According to r2SCAN+rVV10, the reaction CH4(g) → CH3* + H* (dissociative adsorption; CH3 goes to the In adatom and H to the N rest atom) at an adatom and the nearest rest atom (bare In and bare N) on clean (2×2)-reconstructed InN(000-1) with indium adatoms (1.30 nm² surface cell) has a d(C-In) of the new bond, product of 2.15 Å and a d(H-N) of the new bond, product of 1.02 Å.
At the r2SCAN+rVV10 level, a gain peak (mostly the antisymmetric deformation of CH3 bonded to N; the highest in wavenumber of 3 such) in the infrared difference spectrum (after less before, reacting groups only, field normal to the surface, 20 cm-1 line width) of the step Hf(NMe2)4 → Hf(NMe2)3* + NMe2* on p(2×2)-O on Ru(0001) at a quarter monolayer in hcp hollows (cell area 1.0 nm²) (remark: such values missed their lab check in r2SCAN+rVV10; the product may have lower forms) shows a harmonic frequency of 1493 cm-1.
According to ωB97M-V//ωB97X-D3(BJ), the gas-phase dissociative electron attachment e⁻ + GaMe3(thf) → GaMe3⁻ + THF (thf: tetrahydrofuran) (remark: not checked against measurements) has a thermodynamic energy threshold E_thr at 0 K of 0.83 eV.
At the r2SCAN level, an In atom (bonded to 5 O and 1 H; to 6 O without the defect; 2.22 Å from the defect) at an O vacancy holding two H (charge +2; as one H on metal and a hydroxyl; the missing O was bonded to 2 In and 1 Ga; nearest metals Ga at 1.8 Å, In at 2.3 Å, In at 2.9 Å, In at 3.7 Å and Ga at 3.7 Å) in In-Ga-O in the amorphous phase (In:Ga at. ratio 1:1) (remark: not checked against measurements; a learned potential made the glass; without the cell's charged background, about 0.2 eV higher per unit of positive charge; with the core hole its sign may differ) shows an initial-state contribution to the In 1s binding energy shift from the average over In atoms in the defect-free film of 0.71 eV and an In 1s binding energy shift in the initial-state approximation, relative to the same atom without the defect of 0.56 eV.
According to PBEsol on r2SCAN+rVV10 geometries, a ferroelectric o-phase (Pca21) HfO2 (001) layer between two grounded W (110) contacts (8 cation planes thick, bcc W strained to fit the film, abrupt single-domain model, polarization counted from cubic fluorite, with 1/2 O added and 1/2 H added for each outermost cation at its top interface) (remark: not checked against measurements) has a Δ[(φ_n,top + φ_n,bottom)/2] between polarization states (up − down) of -0.22 eV and a [E(P↑) − E(P↓)]/A of 0.05 J m-2.
At the LAK on r2SCAN geometries level, an In atom (bonded to 5 O; 3.17 Å from the defect) at an O vacancy holding two H (charge 0; as two H on metals; the missing O was bonded to 3 In and 1 Zn; nearest metals In at 2.0 Å, In at 2.1 Å, In at 2.4 Å, Zn at 2.7 Å and In at 3.3 Å) in In-Zn-O in the amorphous phase (In:Zn at. ratio 2:1) (remark: such values missed their lab check, which had only other elements; a learned potential made the glass) shows a ¹¹⁵In NMR quadrupolar coupling parameter C_Q of 178 MHz.
At the RPBE//r2SCAN+rVV10 level, the reaction O-SiH2(NHtBu)* + MeOH → O-SiH2(OMe)* + tBuNH2 (co-reactant's ligand exchange; following O-H* + SiH2(NHtBu)2 → O-SiH2(NHtBu)* + tBuNH2; the grafted Si is bonded to one O of the surface) on α-cristobalite SiO2(101) surface with 4.9 single silanol groups/nm² (1.63 nm² supercell) (remark: r2SCAN+rVV10 missed its lab check on barriers; a higher saddle may lie on the way; the by-product is still bonded; the saddle covers only part of the step) shows a reverse energy barrier from the product state before desorption of 0.21 eV.
According to harmonic transition-state theory on optB88-vdW//rev-vdW-DF2, the reaction Rh(acac)(CO)2* + H* → Rh(CO)2* + Hacac* on Rh(100) (Hacac: acetylacetone (enol), acac: acetylacetonate) (remark: the same calculation in rev-vdW-DF2 missed its lab check on barriers; DFT didn't follow the whole path) has a log10(k_f/s⁻¹) at 200 °C, per site at unit coverages of -1.9, a log10(k_f/s⁻¹) at 300 °C, per site at unit coverages of 0.9, a log10(k_f/s⁻¹) at 400 °C, per site at unit coverages of 2.8 and a common logarithm of the rate constant of the back reaction in s⁻¹ per site, at 300 °C and unit coverages of 2.9.
According to RPBE//r2SCAN+rVV10, the reaction N-H* + SiCl4 → N-SiCl3* + HCl (first ligand exchange) on β-Si3N4(0001) with 6.0 NH2 and 6.0 NH per nm² (1.50 nm² cell) (remark: r2SCAN+rVV10 missed its lab check on barriers; a lower path may exist) has a back-reaction barrier (largest minimum-to-saddle climb) of -0.01 eV.
At the r2SCAN level, H interstitial in amorphous Ga-Sn-Zn-O (Ga:Sn:Zn = 1:2:4) (q = +1, H attached to an O that binds Sn at 2.04 Å, Zn at 2.07 Å and Zn at 2.37 Å, with the second-nearest O 1.5 Å from H) (remark: a learned potential made the glass; this method's wavenumbers just missed their lab check) shows a harmonic wavenumber of the O–H stretching mode of 2572 cm-1, a d(O–H) of 1.027 Å and a Q_B(H) of 0.64 e.
At the LAK on r2SCAN geometries level, an O atom (bonded to 1 In and 3 Zn; 3.88 Å from the defect) at an O vacancy (charge 0; the missing O was bonded to 3 In and 1 Zn; nearest metals In at 1.8 Å, In at 2.0 Å, Zn at 2.5 Å, In at 2.7 Å and In at 3.5 Å) in In-Zn-O in the amorphous phase (In:Zn at. ratio 1:3) (remark: such values missed their lab check; a learned potential made the glass; it may ionize in a larger cell) shows a ¹⁷O quadrupolar coupling constant C_Q of 2.15 MHz.
At the HSE06-D3(BJ) on r2SCAN+rVV10 geometries level, PtSSe (Se-Pt-S upward) on ZrS2, AbC CaB stacked heterobilayer (stacking listed bottom to top, anions in uppercase, layers strained to a common in-plane lattice constant) (remark: not checked against measurements; sensitive to the layer spacing, which this method didn't relax) shows a relative stacking energy (AbC AbC taken as zero) of 144.65 meV per unit cell.
According to HSE06-D3(BJ)//r2SCAN+rVV10 with a CCSD(T) cluster correction, the reaction Ga(CH3)2* + H* → GaCH3* + CH4(g) (elimination from an adsorbed fragment; the group's CH3 leaves with the other site's H) at the two atoms of one dimer (Ge-Ga(CH3)2 and Ge-H) on (2×1)-reconstructed Si(001) slab with the remaining surface sites capped by H atoms (2.36 nm² supercell) (remark: not checked against measurements) has a ΔE_rxn (to separated products) of 0.74 eV, an energy of reaction to the adsorbed products, without desorption of 0.56 eV and an E_des of the gas-phase product of 0.18 eV.
At the ωB97M-V/SMD//B3LYP-D4 level, H3O⁺-assisted hydrolysis of Ge(OH)3–OGe(OH)3 (a cluster mimicking GeO2) at the Ge–O bond in water (associative attack at 1 molar etchant, with 2 more water molecules included explicitly) (remark: this method missed its lab check; probably too high, as the hydronium must stay beside the bond) shows a ΔE_elec of the reactant complex vs. separated reactants of -53.5 kJ/mol, an electronic energy change from the separated reactants to the first transition state (forming the Ge-O bond) of -38.3 kJ/mol, an E_el(INT1, adduct) − E_el(separated reactants) of -39.5 kJ/mol, a TS2 electronic energy (H transfer, vs. free reactants) of -23.5 kJ/mol, an electronic energy of the addition intermediate Int2 relative to the separated-reactant asymptote of -27.6 kJ/mol and an electronic energy of TS3 (Ge–O bond cleavage and H transfer) relative to separated reactants of -21.5 kJ/mol.
According to r2SCAN+rVV10 with HSE06 band edges, an As dopant on a Se site (As_Se) in ordered Mg0.5Zn0.5Se (space group #115) (chemically ordered alloy) (remark: the host's gap may be too narrow; this method missed its lab check) has a (0/−) level relative to the valence band maximum of 1.23 eV and a (0/−) level's depth below the conduction band minimum of 1.71 eV.
According to r2SCAN, an O vacancy holding one H in amorphous In-Ga-Mg oxide (In:Ga:Mg = 1:1:1) (charge +1, with H bonded to In at 1.80 Å, In at 2.40 Å, and 2.81 Å from the nearest O) (remark: a learned potential made the glass; this method's wavenumbers just missed their lab check) has a top harmonic frequency among the H vibrations of 1498 cm-1 and a Q_B(H) of -0.46 e.